According to HSE06, MgCd3TeS3 (P3m1) has a theoretical direct band gap of 0.92 eV and a theoretical band gap with SOC of 0.61 eV.

According to r2SCAN, BaZn3N3H6ClF4 (P1) has a self-trapped hole level depth of 3.16 eV and a hole self-trapping energy of 0.98 eV.

According to r2SCAN, PdPtAl4 (P4/mmm) has a shear modulus G of 40 GPa and a Young's modulus of 109 GPa.

At the r2SCAN level, the ordered Ta0.4Nb0.6Re (105) surface (P4/mmm) shows a WF of 4.71 eV.

According to r2SCAN, the Al2CrC2 (001) surface (C2) has an E_surf of 1.57 J/m2.

At the DD-r2SCANH level, AuDyS2 (R-3m) (remark: 4f levels left out) shows a theoretical band-gap energy of 3.24 eV.

At the HSE06 level, CuGaI4 (I-4) shows a theoretical band-gap energy of 2.96 eV.

At the r2SCAN+rVV10 level, Sn6HgPbCa20As6Se18 (P-3m1) shows an elongation of the equilibrium crystal habit of 1, a flatness of the equilibrium crystal shape of 3.81, a fractional area of the dominant set of symmetry-equivalent faces on the Wulff polyhedron of 66 % and a weighted surface energy of the Wulff shape of 0.49 J/m2.